Simulation summary

compound  case  theory  remark  result
S on As's site with added H near the interface of Al2O3 on As-terminated In0.5Ga0.5As(001)  4.0 Å into the In0.5Ga0.5As from interface 1, the upper As-terminated (001) face of In0.5Ga0.5As against Al2O3  HSE  one site in one model  net spin polarization N↑ − N↓ in charge state +1 1 μ_B; largest Hirshfeld-projected spin on any one atom, an Ga atom, charge state +1 0.26 μ_B
gaseous MoCpH(CO)  name: carbonyl(cyclopentadienyl)hydridomolybdenum  G0W0@ωB97X-D3(BJ)//ωB97X-D3(BJ)  not checked against measurements  electron binding energy of occupied level 7, numbered downward from the highest with degenerate levels taken together 13.9 eV; electron binding energy of occupied level 8, numbered downward from the highest with degenerate levels taken together 14.1 eV; electron binding energy of occupied level 9, numbered downward from the highest with degenerate levels taken together 17.2 eV; electron binding energy of occupied level 10, numbered downward from the highest with degenerate levels taken together 17.9 eV; electron binding energy of occupied level 11, numbered downward from the highest with degenerate levels taken together 18.3 eV; electron binding energy of occupied level 12, numbered downward from the highest with degenerate levels taken together 22.9 eV
monoclinic zirconia  pair made of a F interstitial defect and Sr substituting for Zr, lowest-energy structure taken separately for each charge  r²SCAN  not checked against measurements  relaxation volume ΔV_rel of the -3 charge state, Fermi energy at the valence band edge 19.3 Å^3; V_rel (q = -3, EF = CBM) 18.9 Å^3; change in formation energy per unit tensile biaxial strain in the (001) plane for charge state -3 with the Fermi level at the valence band maximum -252 meV/%; formation energy change per unit tensile strain under [100] uniaxial stress, q = -3, EF at the valence band maximum -159 meV/%
surface reaction CH2NHC_ads → CHNHC_ads + H_ads on CoSi2(110), Co/Si termination  -  RPBE//rev-vdW-DF2  -  activation energy from the adsorbed reactant 0.71 eV